RPBE on r2SCAN+rVV10 geometries gives a polar Pca2_1 Hf0.5Zr0.5O2(001) slab between the (110) faces of two molybdenum electrodes shorted together (8 cation planes thick, ordered alloy, bcc Mo strained to fit the film, abrupt single-domain model, polarization counted from cubic fluorite, with W in place of all the outermost cations and 1 O added for each outermost cation at its top interface, at the bottom electrode) (remark: the same calculation in r2SCAN+rVV10 missed its lab check; includes any change in the interface's bonding) an electron barrier with polarization pointing away from the electrode minus that with it pointing toward the electrode of 0.14 eV.